{"compound": "Ta2VGeSi5", "space_group": "C2", "method": "PET-OMat-S (machine-learned potential)", "formation enthalpy [eV per atom]": -0.4}
{"compound": "ZrSi5N8", "space_group": "R-3m", "method": "PBEsol", "formation enthalpy [eV per atom]": -1.0}
{"compound": "La2YInN", "space_group": "P4/mmm", "method": "PET-OMAD-S (machine-learned potential)", "formation enthalpy [eV per atom]": -0.9}
{"compound": "Pb3CdSSe3", "space_group": "R3m", "method": "MS1", "remark": "doubtful: it includes the strain energy of another functional's geometry", "formation enthalpy [eV per atom]": -0.5}
{"compound": "TiNiSi", "space_group": "P63mc", "method": "HSE06", "formation enthalpy [eV per atom]": -0.8}
{"compound": "Ti5MoCN5", "space_group": "P3m1", "method": "HSE06", "formation enthalpy [eV per atom]": -1.4}
{"compound": "TaIrGa5", "space_group": "P4/mmm", "method": "r2SCAN", "formation enthalpy [eV per atom]": -0.2}
{"compound": "Ti2WAl5", "space_group": "Pmm2", "method": "rev-vdW-DF2", "formation enthalpy [eV per atom]": -0.3}
{"compound": "Zr2Mo3N5", "space_group": "P-6m2", "method": "r2SCAN", "formation enthalpy [eV per atom]": -0.8}
{"compound": "BaRhZn2", "space_group": "R-3m", "method": "HSE06", "formation enthalpy [eV per atom]": -0.4}
{"compound": "Ga3Al2N4Sb", "space_group": "R3m", "method": "PBEsol", "formation enthalpy [eV per atom]": -0.7}
{"compound": "Pd4Cu3", "space_group": "R3", "method": "LDA", "remark": "doubtful: it includes the strain energy of another functional's geometry", "formation enthalpy [eV per atom]": 0.0}
{"compound": "MgV2Te4", "space_group": "C2/m", "method": "PBEsol", "formation enthalpy [eV per atom]": -0.4}
{"compound": "InGaTlSb3", "space_group": "Cc", "method": "PET-MAD-S 1.6 (machine-learned potential)", "formation enthalpy [eV per atom]": -0.1}
{"compound": "Cu2GaScS4", "space_group": "I-42m", "method": "PBEsol", "formation enthalpy [eV per atom]": -0.9}
{"compound": "NaPbCl3", "space_group": "Pm", "method": "optB86b-vdW", "formation enthalpy [eV per atom]": -1.5}
{"compound": "Sr2FeO2F2", "space_group": "I4/mmm", "method": "BLYP", "remark": "doubtful: it includes the strain energy of another functional's geometry", "formation enthalpy [eV per atom]": -2.9}
{"compound": "Eu2Mg2SiGe", "space_group": "Pmc21", "method": "HSE06", "formation enthalpy [eV per atom]": -0.6}
{"compound": "Zr3SeS", "space_group": "Cmcm", "method": "r²SCAN+rVV10", "formation enthalpy [eV per atom]": -1.4}
{"compound": "Co10SiGe", "space_group": "Imm2", "method": "r2SCAN", "formation enthalpy [eV per atom]": -0.1}
{"compound": "KAgTe", "space_group": "P-6m2", "method": "LDA", "formation enthalpy [eV per atom]": -0.6}
{"compound": "Zn2WMoN4", "space_group": "P-6m2", "method": "PBEsol", "formation enthalpy [eV per atom]": -0.4}
{"compound": "MgZn2Ir", "space_group": "Fm-3m", "method": "AM05+SOC", "formation enthalpy [eV per atom]": -0.2}
{"compound": "Ra2YPO6", "space_group": "Fm-3m", "method": "PBEsol", "formation enthalpy [eV per atom]": -2.8}
{"compound": "NbCoNiAl", "space_group": "F-43m", "method": "PBEsol", "formation enthalpy [eV per atom]": -0.4}
{"compound": "silver thioaluminate", "space_group": "P42/m", "method": "r2SCAN", "formation enthalpy [eV per atom]": -0.8}
{"compound": "Ni4BiP3Te4", "space_group": "P3m1", "method": "rVV10", "formation enthalpy [eV per atom]": -0.1}
{"compound": "CaVO3", "space_group": "R-3c", "method": "MS-PBEl", "remark": "doubtful: it includes the strain energy of another functional's geometry", "formation enthalpy [eV per atom]": -2.7}
{"compound": "Y3GaAlSb5", "space_group": "R3m", "method": "AM05", "remark": "doubtful: it includes the strain energy of another functional's geometry", "formation enthalpy [eV per atom]": -0.3}
{"compound": "PtGaAgZn", "space_group": "P4mm", "method": "r2SCAN", "formation enthalpy [eV per atom]": -0.1}
{"compound": "Al3Ga2N4As", "space_group": "R3m", "method": "HSE06", "formation enthalpy [eV per atom]": -0.8}
{"compound": "AgCuIn", "space_group": "I4mm", "method": "PBEsol", "formation enthalpy [eV per atom]": 0.0}